Simulation summary

r2SCAN-D4/SMD//B3LYP-D4 gives the aqueous cleavage of the Si-N bond of Si(NH2)3-NH2 (a cluster model of silicon nitride) by two HF (3 further explicit waters, etchant at 1 mol/L, its parts already together, associative path) (remark: this method missed its lab check; ωB97M-V's Si-N barriers are far below those from measured etch rates) a free energy of activation ΔG_act (25 °C, max. rise from reactants or any prior minimum) of 42.8 kJ mol⁻¹ and a log10 of the reaction rate per bond in 1/s from the Eyring equation at 25 °C with the preassociated etchant complex at 1 M of 5.3. r2SCAN-D4/SMD//B3LYP-D4 gives the reaction In(OH)2(H2O)-PH2 + CH3COOH (aq, In-P cleavage, InP cluster model) (3 additional explicit water molecules, 1 M etchant, alternative to the lowest pathway found, incoming group binds to the metal first) (remark: this method missed its lab check; the metal has fewer neighbors than in many solids, so may react far more easily than its film; the metal may hold too few waters; ωB97M-V's barriers on metals are below measured ones) a free energy of activation ΔG_act (25 °C, max. rise from reactants or any prior minimum) of 91.0 kJ mol⁻¹. LC-ωPBE-D3(BJ)/SMD//B3LYP-D4 gives the OH⁻-induced splitting of the Si–N bond of the water-solvated silicon nitride cluster SiF3-N(SiH3)2 (1 M etchant, 3 more waters treated explicitly, associative channel) (remark: this method missed its lab check; ωB97M-V's Si-N barriers are far below those from measured etch rates) a free energy of activation ΔG_act (25 °C, max. rise from reactants or any prior minimum) of 79.2 kJ mol⁻¹ and a log10(k_Eyring/s⁻¹) per bond at 25 °C with 1 mol/L etchant of -1.1. ωB97M-V/C-PCM//B3LYP-D4 gives the cleavage of the Si–N bond of the silicon nitride cluster model Si(NH2)(OH)2-NH2 by HF in aqueous solution (1 M etchant, 3 more waters treated explicitly, associative channel) (remark: this method missed its lab check; ωB97M-V's Si-N barriers are far below those from measured etch rates) a free energy of activation ΔG_act (25 °C, max. rise from reactants or any prior minimum) of 25.4 kJ mol⁻¹ and a log10(k_Eyring/s⁻¹) per bond at 25 °C with 1 mol/L etchant of 8.3. PBE0-D3(BJ)/SMD//B3LYP-D4 predicts that the H2PO4⁻-induced splitting of the Si–N bond of the water-solvated silicon nitride cluster SiF3-NHSiH3 (plus 3 explicit H2O, etchant conc. 1 M, proceeding associatively on a path other than the lowest found) (remark: this method missed its lab check; ωB97M-V's Si-N barriers are far below those from measured etch rates) has a free energy of activation ΔG_act (25 °C, max. rise from reactants or any prior minimum) of 37.8 kJ mol⁻¹. ωB97M-V/SMD//B3LYP-D4 predicts that the aqueous cleavage of the Si-O bond of Si(OH)3-OCH3 (a cluster model of deposited SiO2) by HF (3 further explicit waters, etchant at 1 mol/L, an alternative to the lowest path found, associative path) (remark: this method missed its lab check) has a free energy of activation ΔG_act (25 °C, max. rise from reactants or any prior minimum) of 79.0 kJ mol⁻¹. r2SCAN-D4/SMD//B3LYP-D4 predicts that the cleavage of the Ge–O bond by H3PO4 in water for the GeH2(SiH3)-OH cluster model of SiGe (plus 3 explicit H2O, etchant conc. 1 M, proceeding associatively on a path other than the lowest found) (remark: this method missed its lab check; rough, as a constrained structure stands in for a saddle) has a free energy of activation ΔG_act (25 °C, max. rise from reactants or any prior minimum) of 53.5 kJ mol⁻¹. r2SCAN-D4/SMD//B3LYP-D4 gives the aqueous cleavage of the Zr-O bond of Zr(OH)3-OZr(OH)3 (a cluster model of ZrO2) by two HF (3 further explicit waters, etchant at 1 mol/L, its parts already together, a path on which the metal first binds the new group) (remark: this method missed its lab check; the metal has fewer neighbors than in many solids, so may react far more easily than its film; the metal may hold too few waters; ωB97M-V's barriers on metals are below measured ones; forms with a further bridge, which can be much lower, were left out) a free energy of activation ΔG_act (25 °C, max. rise from reactants or any prior minimum) of 45.8 kJ mol⁻¹ and a log10 of the reaction rate per bond in 1/s from the Eyring equation at 25 °C with the preassociated etchant complex at 1 M of 4.8. ωB97M-V/SMD//B3LYP-D4 predicts that the cleavage of the Y–O bond by HCl in water for the YF2(H2O)-OY(OH)2(H2O) cluster model of Y2O3 (via initial addition of the incoming ligand to the metal, 1 M etchant as a preformed complex, 3 added explicit waters) (remark: this method missed its lab check; rough, as its top isn't a saddle; the metal has fewer neighbors than in many solids, so may react far more easily than its film; the metal may hold too few waters; ωB97M-V's barriers on metals are below measured ones; forms with a further bridge, which can be much lower, were left out) has a free energy of activation ΔG_act (25 °C, max. rise from reactants or any prior minimum) of 46.9 kJ mol⁻¹ and a log10 of the reaction rate per bond in 1/s from the Eyring equation at 25 °C with the preassociated etchant complex at 1 M of 4.6. DLPNO-CCSD(T)/CBS//B3LYP-D4 plus ωB97M-V/SMD solvation gives the aqueous cleavage of the Si-Si bond of SiH(OSiH3)(SiH3)-SiH3 (a cluster model of silicon's native oxide) by OH⁻ (3 further explicit waters, etchant at 1 mol/L, associative path) (remark: this method missed its lab check; rough, as its top isn't a saddle) a free energy of activation ΔG_act (25 °C, max. rise from reactants or any prior minimum) of 41.7 kJ mol⁻¹ and a log10(k_Eyring/s⁻¹) per bond at 25 °C with 1 mol/L etchant of 5.5. PBE0-D3(BJ)/SMD//B3LYP-D4 predicts that Ge-Si bond oxidation in an aqueous medium with H2O2 as the oxidizing agent (SiGe represented by a Ge(SiH3)(OH)2-SiH3 cluster) (explicit solvation by 2 extra waters, 1 molar etchant, oxidation in more than one elementary step) (remark: this method missed its lab check; ωB97M-V's barriers for Ge and SiGe are far above those from measured etch rates) has a free energy of activation ΔG_act (25 °C, max. rise from reactants or any prior minimum) of 79.7 kJ mol⁻¹ and a log10(k_Eyring/s⁻¹) per bond at 25 °C with 1 mol/L etchant of -1.2. r2SCAN-D4/SMD//B3LYP-D4 gives H3PO4-assisted water attack on the H-rich nitride or polysilazane model cluster SiH2(NH2)-NHSiH3 in the aqueous phase with rupture of the Si–N bond (1 M etchant, 3 more waters treated explicitly, associative channel) (remark: this method missed its lab check; probably overstates the barrier, as another protonated group would leave first; ωB97M-V's Si-N barriers are far below those from measured etch rates) a free energy of activation ΔG_act (25 °C, max. rise from reactants or any prior minimum) of 30.6 kJ mol⁻¹ and a log10(k_Eyring/s⁻¹) per bond at 25 °C with 1 mol/L etchant of 7.4. LC-ωPBE-D3(BJ)/SMD//B3LYP-D4 gives the Si–Si oxidation reaction between the HO2⁻ anion and the SiH2(SiH3)–SiH3 molecular cluster model of silicon in water (explicit solvation by 3 extra waters, 1 molar etchant, oxidation in more than one elementary step) (remark: this method missed its lab check) a free energy of activation ΔG_act (25 °C, max. rise from reactants or any prior minimum) of 72.5 kJ mol⁻¹ and a log10(k_Eyring/s⁻¹) per bond at 25 °C with 1 mol/L etchant of 0.1. LC-ωPBE-D3(BJ)/SMD//B3LYP-D4 gives Si–Si scission in Si(SiH3)F2-SiH3 (Si cluster model) by HO2⁻ in water without O–O scission (1 M etchant, 3 more waters treated explicitly, associative channel) (remark: this method missed its lab check; rough, as its top isn't a saddle) a free energy of activation ΔG_act (25 °C, max. rise from reactants or any prior minimum, even off-path) of 74.7 kJ mol⁻¹ and a log10(k_Eyring/s⁻¹) per bond at 25 °C with 1 mol/L etchant of -0.3. LC-ωPBE-D3(BJ)/SMD//B3LYP-D4 predicts that Ge-H oxidation in Ge(SiH3)F2-H (SiGe model cluster) by CH3COOOH(aq) (explicit solvation by 3 extra waters, 1 molar etchant, oxidation in more than one elementary step) (remark: this method missed its lab check; ωB97M-V's barriers for Ge and SiGe are far above those from measured etch rates) has a free energy of activation ΔG_act (25 °C, max. rise from reactants or any prior minimum) of 151.8 kJ mol⁻¹ and a log10(k_Eyring/s⁻¹) per bond at 25 °C with 1 mol/L etchant of -13.8. PBE0-D3(BJ)/SMD//B3LYP-D4 gives the aqueous cleavage of the Hf-O bond of Hf(OH)3-OZr(OH)3 (a cluster model of doped or mixed HfO2) by HF (1 M etchant, 3 more waters treated explicitly, bond from the metal to the incoming group forms first) (remark: this method missed its lab check; the metal has fewer neighbors than in many solids, so may react far more easily than its film; the metal may hold too few waters; ωB97M-V's barriers on metals are below measured ones; forms with a further bridge, which can be much lower, were left out) a free energy of activation ΔG_act (25 °C, max. rise from reactants or any prior minimum) of 58.4 kJ mol⁻¹ and a log10(k_Eyring/s⁻¹) per bond at 25 °C with 1 mol/L etchant of 2.6. ωB97M-V/C-PCM//B3LYP-D4 gives the aqueous cleavage of the Si-O bond of Si(NHSiH3)2(OH)-OSiH3 (a cluster model of silicon oxynitride) by F⁻ (3 further explicit waters, etchant at 1 mol/L, associative path) (remark: this method missed its lab check) a free energy of activation ΔG_act (25 °C, max. rise from reactants or any prior minimum) of 63.2 kJ mol⁻¹ and a log10(k_Eyring/s⁻¹) per bond at 25 °C with 1 mol/L etchant of 1.7. LC-ωPBE-D3(BJ)/SMD//B3LYP-D4 predicts that the reaction Si(SiH3)(OH)F-SiH3 + F⁻ (Si-Si cleavage, aqueous, Si cluster model) (1 M etchant, 3 more waters treated explicitly, associative channel) (remark: this method missed its lab check) has a free energy of activation ΔG_act (25 °C, max. rise from reactants or any prior minimum) of 67.4 kJ mol⁻¹ and a log10(k_Eyring/s⁻¹) per bond at 25 °C with 1 mol/L etchant of 1.0. LC-ωPBE-D3(BJ)/SMD//B3LYP-D4 predicts that the aqueous cleavage of the Ga-P bond of Ga(OH)2(H2O)-PH2 (a cluster model of GaP) by acid hydrolysis with H3O⁺ (1 further explicit water, etchant at 1 mol/L, hydrolysis) (remark: this method missed its lab check; the metal has fewer neighbors than in many solids, so may react far more easily than its film; the metal may hold too few waters; with so few waters the separated reactants lie too high, so the etchant seems too reactive; ωB97M-V's barriers on metals are below measured ones) has a free energy of activation ΔG_act (25 °C, max. rise from reactants or any prior minimum) of 49.0 kJ mol⁻¹ and a log10(k_Eyring/s⁻¹) per bond at 25 °C with 1 mol/L etchant of 4.2. r2SCAN-D4/SMD//B3LYP-D4 gives the silicon nitride wet-etch step in which water, aided by HF, cleaves the Si-N bond of the model cluster SiF3-NHSiH3 in aqueous solution (plus 3 explicit H2O, etchant conc. 1 M, proceeding associatively on a path other than the lowest found) (remark: this method missed its lab check; rough, as a constrained structure stands in for a saddle; ωB97M-V's Si-N barriers are far below those from measured etch rates) a free energy of activation ΔG_act (25 °C, max. rise from reactants or any prior minimum) of 71.1 kJ mol⁻¹. r2SCAN-D4/SMD//B3LYP-D4 gives the aqueous cleavage of the Si-Si bond of SiF2-Si on an edge of a ten-atom cage cut from silicon and capped with H, as on a (100) face (a cluster model of silicon) by HF2⁻ (3 further explicit waters, etchant at 1 mol/L, associative path) (remark: this method missed its lab check; rough, as its top isn't a saddle) a free energy of activation ΔG_act (25 °C, max. rise from reactants or any prior minimum) of 40.7 kJ mol⁻¹ and a log10(k_Eyring/s⁻¹) per bond at 25 °C with 1 mol/L etchant of 5.7. r2SCAN-D4/SMD//B3LYP-D4 predicts that Si–Si bond cleavage in the SiGe cluster model Si(GeH3)2(OH)-SiH3 by F⁻ in aqueous solution (plus 3 explicit H2O, etchant conc. 1 M, proceeding associatively on a path other than the lowest found) (remark: this method missed its lab check) has a free energy of activation ΔG_act (25 °C, max. rise from reactants or any prior minimum) of 75.2 kJ mol⁻¹. ωB97M-V/C-PCM//B3LYP-D4 gives the wet-etch step in which HF and H3O⁺ in water jointly break the W-O bond of the WO3 cluster model WO2(OH)-OWO2OH (microsolvated by 3 additional waters, etchant at 1 mol L⁻¹ with its components already associated, alternative to the lowest-energy path found, new group first adds to the metal) (remark: this method missed its lab check; the metal has fewer neighbors than in many solids, so may react far more easily than its film; the metal may hold too few waters; ωB97M-V's barriers on metals are below measured ones; forms with a further bridge, which can be much lower, were left out) a free energy of activation ΔG_act (25 °C, max. rise from reactants or any prior minimum) of 55.0 kJ mol⁻¹. ωB97M-V/C-PCM//B3LYP-D4 predicts that H3PO4-mediated Si–N bond scission by water at the Si(NH2)2-NH unit of the Si(NH2)2NH(SiH2NH) ring (silicon nitride cluster model, aqueous phase) (plus 3 explicit H2O, etchant conc. 1 M, proceeding associatively on a path other than the lowest found) (remark: this method missed its lab check; ωB97M-V's Si-N barriers are far below those from measured etch rates) has a free energy of activation ΔG_act (25 °C, max. rise from reactants or any prior minimum) of 21.7 kJ mol⁻¹.